According to PET-OMAD-S (machine-learned potential), mercury incorporated on the indium sublattice in InCuCoSb in Pmn21, no. 31 (1 in every 8 substituted) has a substitution energy of 0.6 eV.
According to DFT (PBEsol), the (001) surface of SrNiO2 in Cmcm (5.6 Å film) has a N(E) within ~0.2 eV of EF of 0.615 states/eV per atom, a spin polarization around the Fermi energy of -99.39 % and a largest atomic spin magnetic moment of 0.650 μB.
At the r2SCAN meta-GGA level, the (001) surface of Mg2ZnO3 in Immm (13.6 Å film) (remark: doubtful: it includes the strain energy of another functional's geometry) shows a surface energy of 2.3 J m-2.
At the r2SCAN+SOC level, a Nb4CN2(100) slab in I-4m2, no. 119 (6.6 Å slab) shows a work function Φ of 3.3 eV.
According to PBE+D3(BJ), a neutral lithium interstitial in 1T-TiSe2 (27-atom simulation cell, -3.6% equibiaxial strain parallel to (0001)) has a N(E) within ~0.4 eV of EF of 0.360 states/eV per atom.
At the PBEsol0 level, N substituting for O (site 4 of 4) in ZnSiO3 in Imm2 (8.33% N) (remark: doubtful) shows a calculated widest band gap in the vicinity of the Fermi level of 2.892 eV.
At the WC level, Ir9CeLa2 in R3m, no. 160 (remark: doubtful: the average over energy may be far from the value at the Fermi level itself, and can even change the other way) shows a N(E) within ~0.4 eV of EF of 1.176 states/eV per atom.
According to DFT (PBEsol), the (11-20) surface of delafossite AgInO2 in R-3m (6.6 Å film) has a surface energy of 0.9 J m-2.